{"formula": "ZnInGeAs3", "sg": "I-42d, tetragonal", "case": "gap: own, wavelength: 365, period: 100, width: 30, height: 150", "xc": "Meep, on r2SCAN with the gap of VASP's r2SCAN", "wire-grid extinction ratio (ER) at λ = 365 nm [dB]": 32.1, "TM transmittance of the wire-grid polarizer at 365 nm [%]": 63}
{"formula": "Cr4SnSe8", "sg": "F-43m", "xc": "r²SCAN", "cell volume per atom [Å3/atom]": 23.4}